NiAl (nickel monoaluminide) (Pm3̄m), Hᵢ defect, most stable position, H coordination: 2 Ni by r2SCAN meta-GGA -> shortest H-Ni distance 1.57 Å, distance of H from the nearest ideal Ni site 1.43 Å
Ni (nickel) (Fm3̄m), Hᵢ defect, FM, alternative low-energy site, H with 4 Ni neighbors, 1.54 Å from the closest perfect-lattice Ni position by RPBE -> shortest H-Ni distance 1.63 Å
Ni₂Si (dinickel silicide) (Pnma), H interstitial migration, H surrounded by 3 Ni and 1 Si at the rate-determining saddle point for three-dimensional diffusion by r2SCAN meta-GGA -> shortest H-Ni distance 1.55 Å, shortest H-Si distance 1.71 Å, distance of H from the nearest ideal Ni site 1.33 Å, length of H's hop 1.98 Å
Ni₂Al₃ (P3̄m1), H interstitial migration, highest saddle point for diffusion in the (001) plane, H coordinated by 3 Ni and 2 Al by r2SCAN meta-GGA -> shortest H-Ni distance 1.65 Å, shortest H-Al distance 1.73 Å, distance of H from the nearest ideal Al site 1.43 Å, length of H's hop 1.07 Å